Computed values

With DFT-r2SCAN, we obtain for Zr on the Hf sublattice at the (-111) twin boundary of monoclinic HfO₂ (substituting on the most compressed Hf site, charge 0, one solute atom per 1.32 nm²) (remark: not checked against measurements) an E_seg vs. substitutional solute in bulk HfO₂ (E_seg < 0: segregation favored) of 0.00 eV.